Within DFT (r2SCAN), a Ga atom (bonded to 5 O; 3.53 Å from the defect) at interstitial H (charge +1; as a hydroxyl; nearest metals Ga at 2.4 Å, In at 2.6 Å, Ga at 3.1 Å, Ga at 3.2 Å and In at 3.2 Å) in amorphous oxide of In and Ga in the atomic ratio 1:2 (remark: not checked against measurements; a learned potential made the glass; includes a lasting rearrangement of the glass; without the cell's charged background, about 0.2 eV higher per unit of positive charge; with the core hole its sign may differ) is found to have an initial-state Ga 1s binding-energy shift (relative to its element's mean in the defect-free film) of -0.03 eV and an initial-state Ga 1s binding-energy shift (relative to the same atom without the defect) of 0.09 eV. Within DFT (r2SCAN), a Ga atom (bonded to 4 O; 2.26 Å from the defect) at an O vacancy (charge +2; the missing O was bonded to 3 Ga; nearest metals Ga at 2.3 Å, Ga at 2.3 Å, Ga at 2.9 Å, Zn at 3.0 Å and Ga at 3.0 Å) in amorphous oxide with a metal composition of In:Ga:Zn = 1:4:1 (remark: not checked against measurements; a learned potential made the glass; includes a lasting rearrangement of the glass; without the cell's charged background, about 0.2 eV higher per unit of positive charge; with the core hole its sign may differ) is found to have an initial-state Ga 1s binding-energy shift (relative to its element's mean in the defect-free film) of 0.29 eV and an initial-state Ga 1s binding-energy shift (relative to the same atom without the defect) of -0.08 eV. A Ga atom (neighbours O at 1.83, 1.90, 2.12 and 2.23 Å; H at 1.58 Å; nearest metal Ga at 2.86 Å; 1.58 Å from the defect) at an O vacancy holding one H (charge +1; as H on metal; the missing O was bonded to 3 Ga; nearest metals Ga at 2.0 Å, Ga at 2.1 Å, Ga at 2.2 Å, In at 3.5 Å and In at 3.7 Å) in amorphous In-Ga oxide (In:Ga = 1:5) was studied in DFT (r2SCAN) (remark: not checked against measurements; a learned potential made the glass; without the cell's charged background, about 0.2 eV higher per unit of positive charge; with the core hole its sign may differ), where its initial-state Ga 1s binding-energy shift (relative to its element's mean in the defect-free film) equals 0.34 eV and its initial-state Ga 1s binding-energy shift (relative to the same atom without the defect) equals 0.03 eV. Within DFT (r2SCAN), a Ga atom (bonded to 4 O; 3.44 Å from the defect) at interstitial H (charge -1; as a hydroxyl; nearest metals Zn at 2.6 Å, In at 2.7 Å, Ga at 3.4 Å, Ga at 3.5 Å and Zn at 3.6 Å) in low-density a-InGaZnO₄ model with ρ = 5.24 g·cm⁻³ (remark: not checked against measurements; a learned potential made the glass; metals trap two of the electrons, and in HSE06 such forms are almost never as stable as charge +1; includes a lasting rearrangement of the glass; without the cell's charged background, about 0.2 eV higher per unit of positive charge; with the core hole its sign may differ) is found to have an initial-state Ga 1s binding-energy shift (relative to its element's mean in the defect-free film) of 0.26 eV and an initial-state Ga 1s binding-energy shift (relative to the same atom without the defect) of 0.16 eV.